| compound | space group | system | theory | remark | result |
|---|---|---|---|---|---|
| 4H-SiC | - | F_C-V_C complex, C_k–C_k site pair, M(q = 0) = 1 μ_B, M(q = -1) = 0 μ_B | r2SCAN + one-dimensional multiphonon theory with HSE06 coupling | the carrier changes its orbital on the way; one vibration describes it poorly; from an extrapolated curve; other routes probably dominate; such values missed their lab check badly, and real capture can be far faster | direct multiphonon-emission cross section for valence-band hole capture at 300 K, q = -1 2.3e-16 cm² |
| AlN | - | B_Al-V_N complex, net magnetization 1 μB (q = +2), 0 μB (q = +1) | HISS + one-dimensional multiphonon theory with HSE06 coupling | depends on where the coupling is taken; such values missed their lab check badly, and real capture can be far faster | direct multiphonon-emission cross section for valence-band hole capture at 300 K, q = +1 5.4e-20 cm² |
| α-Al2O3 | R-3c | Pt_i defect, net magnetization 1 μB (q = +1), 0 μB (q = 0) | r2SCAN + one-dimensional multiphonon theory with HSE06 coupling | one vibration describes it poorly; such values missed their lab check badly, and real capture can be far faster | direct multiphonon-emission cross section for valence-band hole capture at 300 K, q = 0 3.5e-19 cm² |